formula  space group  system  functional  remark  result
Ta2WMo3  Amm2  -  HSE06  -  DOS near E_F (about ±0.2 eV) 0.421 states/eV per atom
tetragonal Zn4Si  I4/m, tetragonal  with the lattice vectors of Al4Si  BLYP  -  DOS near E_F (about ±0.2 eV) 0.364 states/eV per atom
monoclinic ordered In1.5Ga0.5NSb  C2/m, monoclinic  -  LDA  -  DOS near E_F (about ±0.2 eV) 0.220 states/eV per atom
cubic TiIrHgAl  F-43m, cubic  -  TASK  -  DOS near E_F (about ±0.2 eV) 0.472 states/eV per atom; Fermi velocity averaged over the Fermi surface 2.838 10⁵ m/s
cubic Pt2Si (diplatinum silicide)  Fm-3m, cubic  -  PBEsol  -  DOS near E_F (about ±0.2 eV) 0.565 states/eV per atom; Fermi velocity averaged over the Fermi surface 5.036 10⁵ m/s; Drude plasma energy ħω_p averaged over directions 6.437 eV; ⟨ρλ⟩ (orientational average) 9.239 10⁻¹⁶ Ω m²
rhombohedral ZnSnBi2  R3m, rhombohedral  -  HISS+SOC  -  DOS near E_F (about ±0.2 eV) 0.120 states/eV per atom
tetragonal Mg3Sc2Rh  P4/mmm, tetragonal  -  HSE06  doubtful  DOS near E_F (about ±0.2 eV) 0.367 states/eV per atom
hexagonal MgSrCu2  P63/mmc, hexagonal  -  LDA  -  DOS near E_F (about ±0.2 eV) 0.454 states/eV per atom
cubic CuNiP  F-43m, cubic  -  r2SCAN  -  DOS near E_F (about ±0.2 eV) 0.550 states/eV per atom; Fermi velocity averaged over the Fermi surface 6.727 10⁵ m/s; polycrystalline shear modulus in the Voigt-Reuss-Hill approximation 60.78 GPa; VRH-averaged elastic modulus E 162.0 GPa; C11 228.9 GPa; C12 127.9 GPa
LuTaP2  P63/mmc  -  PBEsol  -  DOS near E_F (about ±0.2 eV) 0.066 states/eV per atom; polycrystalline shear modulus in the Voigt-Reuss-Hill approximation 85.12 GPa; VRH-averaged elastic modulus E 213.7 GPa; C11 242.1 GPa; C12 104.4 GPa; C13 96.92 GPa
tetragonal MgSc2CSb  P4/mmm, tetragonal  -  optB86b-vdW  -  DOS near E_F (about ±0.2 eV) 0.402 states/eV per atom
hexagonal ordered Zn0.75Mg0.25  P63/mmc, hexagonal  with the lattice vectors of Zn3Al  HSE06  doubtful: the k-mesh, or the interpolation on it, may be too coarse  DOS near E_F (about ±0.2 eV) 0.234 states/eV per atom